Computed values

At the DFT-r2SCAN level, alpha-LiGaO2 (R-3m) shows a DOS effective mass md* of the conduction band of 0.43 m0, a NC (300 K) of 7.1e+18 cm^-3, an energy separation to the next conduction band of 2.93 eV, a hole effective mass mh* of 1.6 m0, a m*_DOS,h of 11 m0 and a VB effective density of states at 300 K of 8.8e+20 cm^-3.
At the r2SCAN+rVV10 level, Ac2GeI2 (P-3m1) shows a theoretical Eg (direct) of 0.64 eV and a theoretical band gap with SOC of 0.55 eV.
At the DFT-r2SCAN level, Ni4CaBaSi2 (P-6m2) shows a free-carrier plasma frequency of 4.95 eV, a root mean square (RMS) electron velocity on the Fermi surface of 5.39 ×10⁵ m/s, a ρ0 × λ of 11.8 ×10⁻¹⁶ Ω m², a lowest free-carrier plasma energy of 0.76 eV, a largest principal plasma frequency of 6.04 eV and a figure of merit ρλ along the optimal transport axis of 7.98 ×10⁻¹⁶ Ω m².
At the DFT-r2SCAN level, Ga2IrNi9 (P4/mmm) shows an abs(m_spin) on Ir (SOC) of 0.72 Bohr magnetons and a total spin moment M_spin with spin–orbit coupling (SOC) of 4.66 μB per formula unit.
At the r2SCAN+U level, Mo6Zn7O24 (P-1) shows a DOS effective mass md* of the conduction band of 7.3 m0, a NC (300 K) of 5e+20 cm^-3, an energy separation to the next conduction band of the same spin of 0.03 eV, a hole effective mass mh* of 16 m0, a m*_DOS,h of 11 m0 and a VB effective density of states at 300 K of 9.2e+20 cm^-3.
According to DFT-r2SCAN, AgRh5Mg6 (Cmmm) has a cell volume per atom of 15.1 Å^3/atom.
According to DFT-r2SCAN, GaPd4Ca2As3 (P-4m2) has a N_3d(EF) of Ca in states/(eV·Ca atom) of 0.34, a N_4d(EF) of Pd in states/(eV·Pd atom) of 0.41, a N_4s(EF) of Ga in states/(eV·Ga atom) of 0.12, a N_4p(EF) of Ga in states/(eV·Ga atom) of 0.41, a N_4s(EF) of As in states/(eV·As atom) of 0.053 and a N_4p(EF) of As in states/(eV·As atom) of 0.58.
At the DFT-r2SCAN level, Ni3Co (Imm2) shows a cell volume per atom of 10.6 Å^3/atom.
At the r2SCAN+U level, MnNi3Y4O12 (P-1) shows a G of 90.9 GPa, a Young modulus of 236 GPa, a Poisson coefficient of 0.30, a crystal density of 6.03 g cm⁻³, a bulk modulus −V(∂P/∂V) of 192 GPa and an A^U of 0.17.
At the DFT-r2SCAN level, O-phase AlNbTi2 shows a number of electrons in occupied 3d states per Ti atom of 2.9, a titanium 3d band centre (filled states only, Fermi level at zero) of -1.31 eV, a number of electrons in occupied 4d states per Nb atom of 4.5, a niobium 4d band centre (filled states only, Fermi level at zero) of -1.51 eV, a number of electrons in occupied 3p states per Al atom of 2.5 and an aluminum 3p band centre (filled states only, Fermi level at zero) of -2.33 eV.
According to DFT-r2SCAN, CuPt4Sr2Sb3 (P-4m2) has a C_abs/V of a small sphere in water (400–700 nm) of 21 μm²/μm³ and a C_abs/V of a small sphere in water (700–1350 nm) of 8.5 μm²/μm³.
According to DFT-r2SCAN, Fe3InSn5 (P6/mmm) has a cell volume per atom of 22.4 Å^3/atom.
At the DFT-r2SCAN level, Pd2BaP (Cmmm) shows a number of electrons in occupied 5p states per Ba atom of 6.0, a barium 5p band centre (filled states only, Fermi level at zero) of -13.31 eV, a number of electrons in occupied 4d states per Pd atom of 9.4, a palladium 4d band centre (filled states only, Fermi level at zero) of -2.89 eV, a number of electrons in occupied 3p states per P atom of 3.9 and a phosphorus 3p band centre (filled states only, Fermi level at zero) of -3.81 eV.
At the DFT-r2SCAN level, Sn2InAg2 (P-1) shows a smallest silver–silver separation d_min of 2.81 Å, a minimum silver–indium bond distance d_min of 2.82 Å and a minimum silver–tin bond distance d_min of 2.86 Å.
According to DFT-r2SCAN, Au6Ba5 (Cmmm) has a free-carrier plasma frequency of 3.11 eV, a root mean square (RMS) electron velocity on the Fermi surface of 4.43 ×10⁵ m/s, a ρ0 × λ of 25.2 ×10⁻¹⁶ Ω m², a lowest free-carrier plasma energy of 2.19 eV, a largest principal plasma frequency of 3.70 eV and a figure of merit ρλ along the optimal transport axis of 18.7 ×10⁻¹⁶ Ω m².
According to DFT-HSE06, AlPd2Hf2Sb (I-42d) has a theoretical energy band gap of 0.69 eV.